First-principles data

ordered Cs₀.₂₅Rb₀.₂₅K₀.₅I (No. 10) by PET-OMat-S+D3(BJ) (machine-learned potential) -> wavenumber of the lowest-lying optical phonon at the Brillouin zone centre (negative if imaginary) 22.02 1/cm
MoV2N (C2/m) by r2SCAN meta-GGA -> E_form -0.67 eV/atom
TiNbMn₂ (No. 123) by PET-OMat-S (machine-learned potential) -> mean atomic volume 13.8 Å^3/atom
LaIrSn₃ (No. 107) by vdW-DF-C09 -> electronic DOS in a window of about ±0.2 eV centered on the Fermi energy 0.349 states/eV per atom
ordered Cs₁.₅Rb₀.₅CuAs₀.₅P₀.₅ (No. 6) by PET-OMAD-S (machine-learned potential) -> Debye temperature from elastic wave velocities 129.6 K
stannite Cu₂HgSnSe₄, uniaxial [110] strain of +1% by DFT (PBEsol) -> wavenumber of the lowest-lying optical phonon at the Brillouin zone centre (negative if imaginary) 35.76 1/cm
ordered CaMg₁.₅Cd₀.₅Sb₂ (No. 8) by PET-OMAD-S (machine-learned potential) -> bulk modulus B 41 GPa
GaAl₅ (No. 164) by DFT-LDA -> E_form 0.01 eV/atom